Simulation summary

ordered In1.5Ga0.5Ge2O7 (space group No. 166) was studied in rev-vdW-DF2, where its computed E_gap equals 1.4 eV.
TlNaTeBr4Cl2 (space group No. 5) (on the lattice of KNaTeBr4Cl2) was studied in DFT-PBEsol, where its computed E_gap equals 2.0 eV.
BaAu2Sn2 (space group No. 139) (on the lattice of BaAu2Ga2) was studied in WC, where its computed E_gap equals 0.0 eV.
Cd2Zn5Se7 (space group No. 160) was studied in HSE12s, where its computed E_gap equals 1.9 eV.